(0001) cleavage through a layer of substitutional Li on Co sites in Co (space group P6_3/mmc, #194) (4.78 Li per nm² or 1 per 4 primitive cells of the plane, neutral cell, cut between atomic planes 1.98 Å apart) was studied in r2SCAN on rescaled PBEsol geometries (remark: the same calculation in PBEsol missed its lab check), where its relaxed ΔW_sep per Li atom (bulk-to-surface E_seg, negative if embrittling) equals -0.90 eV and its relaxed (W_sep − W_sep,pure)/W_sep,pure equals -15.5 %.